When BaCa₂O₃ (P3̄m1) is calculated with r2SCAN meta-GGA, the density ρ is 4.58 g/cm3, the energy relative to competing phases is 88 meV/atom and the cohesive energy per atom is 5.43 eV per atom.
We ran r2SCAN meta-GGA on PbCu₂O₂ (021) (C2/c) and found that its surface energy is 0.63 J/m2.
We ran Ziman's formula (on r²SCAN's electron-phonon coupling, with PBEsol's spin-orbit correction) on ThAuAl₂ (Cmcm) and found that its temperature coefficient of the phonon-limited resistivity at room temperature is 0.360 % per K.
We ran r²SCAN+rVV10 on Ba₂CuGeSi₂ (Pmm2) and found that its E_f is -0.51 eV per atom.
When Na₃ErI₆ (C2) is calculated with r²SCAN+rVV10, the mean atomic volume is 37.1 A^3/atom.
We ran r2SCAN meta-GGA on TaO (Pm3̄m) and found that its E_f is -2.16 eV per atom.
When Zr₅Ge₄ (P4₁2₁2) is calculated with r2SCAN meta-GGA, the density ρ is 7.13 g/cm3, the energy relative to competing phases is -36 meV/atom, the cohesive energy per atom is 5.81 eV per atom and the DOS at the Fermi level is 0.57 per eV per atom.
We ran HSE06+D3 on BaSnS₃ (Pnma) and found that its mean atomic volume is 23.4 A^3/atom.
We ran r2SCAN meta-GGA on Ca₂Pd₂Bi (201) (P4/mbm) and found that its surface energy is 0.66 J/m2.
When La₃Te₂S (P3̄m1) is calculated with r²SCAN+rVV10, the mean interband contribution to Im ε between 800 and 2500 nm is 14.0, the ⟨σ_abs⟩/V over the 700–1350 nm band for a small sphere in H₂O is 21.0 μm² per μm³ and the ⟨σ_abs⟩/V over the 400–700 nm band for a small sphere in H₂O is 21.7 μm² per μm³.
We ran r2SCAN meta-GGA on NaBiTe₂ (I4₁/amd) and found that its electronic dielectric constant is 34.12.
We ran r²SCAN+U on MnTiO₃ (R3c) and found that its lowest optical phonon frequency ω_opt(Γ) is 160 cm⁻¹.
When Sc₂OsZn (111) (Fm3̄m) is calculated with r²SCAN+rVV10, the surface energy is 1.86 J/m2.
When BaSnTeO₆ (P312) is calculated with HSE06+D3, the mean atomic volume is 15.4 A^3/atom.
When Sr₂CuO₄ (I4/mmm) is calculated with r²SCAN, intrinsic part, bands filled at 300 K, the σSH (r2SCAN, spin ∥ spin current) is 12 ħ/e S/cm and the spin Hall conductivity σSH from the r2SCAN meta-GGA is 9 ħ/e S/cm.
In the lab, Al2S3 (P61) shows a formation enthalpy of -1.501 eV/atom (single crystal, 298 K). When Al₂S₃ (R3̄m) is calculated with HSE06+D3, the E_f is -1.19 eV per atom.